Simulation summary

[r²SCAN on HSE06 geometries] diamond cubic Si (#227), Au–N complex (Au_{Si}–N_{Si}), charge 0, spin 1, about C3v symmetry, nucleus: Au with 3 Si at 2.41 Å, part of the defect and with the most spin (remark: transition-metal guests' couplings missed their lab check; the ground state is unsure; the orbital term is left out, and may be large): ¹⁹⁷Au isotropic hyperfine coupling constant = -58.6 MHz, axial hyperfine constant b of the ¹⁹⁷Au nucleus (where A∥ = a + 2b) = -10.5 MHz